We ran transition-state theory on ωB97M-V//r2SCAN+rVV10 on the reaction O-H* + PO(OMe)3 → O-PO(OMe)2* + MeOH (first ligand exchange) on α-cristobalite SiO2(101) surface with a single-silanol density of 4.9 nm⁻² (surface cell area 1.63 nm²) (remark: r2SCAN+rVV10 missed its lab check on barriers) and found that its log10 of the reaction rate per free site in s⁻¹ from the gas at 1 Torr and 200 °C is -10.8, its log10 of the reaction rate per free site in s⁻¹ from the gas at 1 Torr and 300 °C is -9.2, its log10 of the reaction rate per free site in s⁻¹ from the gas at 1 Torr and 400 °C is -8.0, its log k (base 10, s⁻¹) referenced to the adsorbed state, T = 100 °C is -14.9, its log k (base 10, s⁻¹) referenced to the adsorbed state, T = 200 °C is -9.3 and its log k (base 10, s⁻¹) referenced to the adsorbed state, T = 300 °C is -5.7.
When the reaction H2(g) + Cl* → H* + HCl(g) (exchange with a surface group; the two bonds swap partners) at a surface Ge atom next to Si on Cl-covered Si(001)-2×1 (2.36 nm² cell) is calculated with transition-state theory on HSE06-D3(BJ)//r2SCAN+rVV10 with a ωB97M-V cluster correction (remark: not checked against measurements; other bonds change too), the log10 of the reaction rate per free site in s⁻¹ from the gas at 1 Torr and 400 °C is -9.8, the log10 of the reaction rate per free site in s⁻¹ from the gas at 1 Torr and 600 °C is -6.6, the log10 of the reaction rate per free site in s⁻¹ from the gas at 1 Torr and 800 °C is -4.6 and the log10 of the reaction rate per free site in s⁻¹ from the gas at 1 Torr and 1000 °C is -3.2.
We ran transition-state theory on RPBE//r2SCAN+rVV10 on the reaction SiHCl(g) + H* → SiH2Cl* (insertion in a surface bond) at a surface Si atom on 4H-polytype SiC(0001) covered by H (surface cell area 0.98 nm²) (remark: not checked against measurements) and found that its log10 of the reaction rate per free site in s⁻¹ from the gas at 1 Torr and 1100 °C is 0.0, its log10 of the reaction rate per free site in s⁻¹ from the gas at 1 Torr and 1350 °C is 0.4 and its log10 of the reaction rate per free site in s⁻¹ from the gas at 1 Torr and 1600 °C is 0.7.
When the reaction H2(g) + Cl* → H* + HCl(g) (exchange with a surface group; the molecule's H atom bonds to the surface group's Cl atom, and the rest of the molecule stays on the surface) at a surface Ga atom at the trench's edge on otherwise clean GaAs(001)-β2(2×4) (a neighbouring As bears H, 2.55 nm² cell) is calculated with transition-state theory on HSE06-D3(BJ)//r2SCAN+rVV10 (remark: not checked against measurements), the log10 of the reaction rate per free site in s⁻¹ from the gas at 1 Torr and 400 °C is -6.9, the log10 of the reaction rate per free site in s⁻¹ from the gas at 1 Torr and 550 °C is -4.9 and the log10 of the reaction rate per free site in s⁻¹ from the gas at 1 Torr and 700 °C is -3.6.
We ran transition-state theory on ωB97M-V//r2SCAN+rVV10 on the reaction N-SiCl3* + H → N-SiCl2* + HCl (ligand's removal by a hydrogen atom; following N-H* + SiCl4 → N-SiCl3* + HCl; the grafted Si is bonded to one NH of the surface) on β-Si3N4(0001) terminated with 6.0 NH2 and 6.0 NH groups per nm² (surface cell area 1.50 nm²) (remark: not checked against measurements; a lower path may exist) and found that its log10 of the reaction rate per free site in s⁻¹ from the gas at 1 Torr and 100 °C is -7.0, its log10 of the reaction rate per free site in s⁻¹ from the gas at 1 Torr and 200 °C is -4.4, its log10 of the reaction rate per free site in s⁻¹ from the gas at 1 Torr and 300 °C is -2.7 and its log10 of the reaction rate per free site in s⁻¹ from the gas at 1 Torr and 400 °C is -1.4.
When the reaction C2H2(g) → C2H2* (addition to dangling bonds; one C atom bonds to each site) at neighbouring atoms of two dimers in one row (bare Si and bare Si) on clean Si(001)-(2×1) (surface cell area 2.36 nm²) is calculated with transition-state theory on rev-vdW-DF2//r2SCAN+rVV10 (remark: r2SCAN+rVV10 missed its lab check on barriers; a barrierless path may exist; a higher saddle may lie on the way; a state with two lone dangling bonds may have a lower, spin-polarized form; other bonds change too; the saddle may be that of another motion), the log10 of the reaction rate per free site in s⁻¹ from the gas at 1 Torr and 1000 °C is 4.6, the base-10 logarithm of the rate constant (s⁻¹) at 400 °C, with the start of the path as the reference state is 9.2, the base-10 logarithm of the rate constant (s⁻¹) at 600 °C, with the start of the path as the reference state is 10.3, the base-10 logarithm of the rate constant (s⁻¹) at 800 °C, with the start of the path as the reference state is 10.9 and the base-10 logarithm of the rate constant (s⁻¹) at 1000 °C, with the start of the path as the reference state is 11.4.
When the reaction SnCl4(g) + H* → SnCl3* + HCl(g) (exchange with a surface group; the two bonds swap partners) at a surface Ge atom on H-covered Ge(110) (1.36 nm² cell) is calculated with transition-state theory on HSE06-D3(BJ)//r2SCAN+rVV10 with a ωB97M-V cluster correction (remark: not checked against measurements), the log10 of the reaction rate per free site in s⁻¹ from the gas at 1 Torr and 300 °C is -10.7, the log10 of the reaction rate per free site in s⁻¹ from the gas at 1 Torr and 400 °C is -8.7, the log10 of the reaction rate per free site in s⁻¹ from the gas at 1 Torr and 500 °C is -7.3, the log k (base 10, s⁻¹) referenced to the adsorbed state, T = 300 °C is -3.0, the log k (base 10, s⁻¹) referenced to the adsorbed state, T = 400 °C is -0.6 and the log k (base 10, s⁻¹) referenced to the adsorbed state, T = 500 °C is 1.2.
When the reaction AsH3(g) → AsH2* + H* (dissociative adsorption; AsH2 goes to the In atom and H to the P atom) at the two atoms of one dimer (bare In and bare P) on clean InP(001)-2×4 with mixed dimers (2.77 nm² cell) is calculated with transition-state theory on rev-vdW-DF2//r2SCAN+rVV10 (remark: r2SCAN+rVV10 missed its lab check on barriers), the log10 of the reaction rate per free site in s⁻¹ from the gas at 1 Torr and 400 °C is -0.5, the log10 of the reaction rate per free site in s⁻¹ from the gas at 1 Torr and 550 °C is 0.2, the log10 of the reaction rate per free site in s⁻¹ from the gas at 1 Torr and 700 °C is 0.6, the log k (base 10, s⁻¹) referenced to the adsorbed state, T = 400 °C is 6.5, the log k (base 10, s⁻¹) referenced to the adsorbed state, T = 550 °C is 7.5 and the log k (base 10, s⁻¹) referenced to the adsorbed state, T = 700 °C is 8.2.